With PBE, we obtain for Sm4V3B6 (samarium vanadium boride) (R-3m) a formation energy of -0.34 eV per atom.
With PBE, we obtain for ScInAl2O6 (scandium indium aluminum oxide) (R3) (remark: doubtful: it includes the strain energy of another functional's geometry) a formation energy of -2.69 eV per atom.
With PET-MAD-S 1.6 (machine-learned potential), we obtain for ordered W0.6Mo0.4 (C2/m) a formation energy of 0.00 eV per atom.
With LDA, we obtain for intermetallic Ni2AgIn (P-6m2) (remark: doubtful: it includes the strain energy of another functional's geometry) a formation energy of 0.08 eV per atom.